Computed values

When a neutral O vacancy defect (VO) (next to 1 Si and 2 Ti) in orthorhombic titanium orthosilicate (TiSiO4) (Cmmm, No. 65) (24-atom simulation cell, with respect to the elemental phases) is calculated with PBE (remark: doubtful: it includes the strain energy of another functional's geometry), the defect formation energy is 4.59 eV.
When the (001) facet of tetragonal lithium gallate (LiGaO2) (P41212, No. 92) (6.4 Å thick layer) is calculated with PBEsol, the ionization energy is 6.42 eV.
When a Nb substitutional (NbW) in body-centered cubic tungsten (doped with 3.12% niobium) is calculated with r2SCAN, the lattice constant a is 3.172 Å, the mean distance from the doped site to its 8 nearest neighbours is 2.762 Å and the change in volume per atom is 0.305 %.
We ran PBE on GaAlSiO5 (Pc) and found that its density is 3.668 g/cm³, its mean distance to the nearest neighbour is 1.726 Å, its lattice constant a is 5.715 Å, its lattice constant b is 8.004 Å, its lattice constant c is 9.915 Å and its β of the conventional cell is 125.1 °.
When substitutional Ge on the Pb site (GePb) in hexagonal Li6PtPb2 (P-62m, No. 189) (1 in every 6 substituted) is calculated with PBEsol (remark: doubtful), the density of states within about 0.4 eV of the Fermi level is 0.258 states/eV per atom.
We ran PBEsol on orthorhombic Ga3Al3P4Sb2 (Pmm2, No. 25) and found that its shear modulus (Hill average) is 41.24 GPa, its Young's modulus (Hill average) is 104.0 GPa, its Poisson's ratio (Hill average) is 0.261 and its Vickers hardness (empirical estimate) is 6.227 GPa.
When monoclinic In2Ga3AlAs6 (C2, No. 5) is calculated with PET-MAD-S 1.6+D3(BJ) (machine-learned potential), the volume is 24.2 Å³/atom.
When the (11-20) HT-lithium cobalt oxide surface (7.1 Å thick layer) is calculated with PBEsol (remark: doubtful: it includes the strain energy of another functional's geometry), the surface energy is 2.33 J/m2.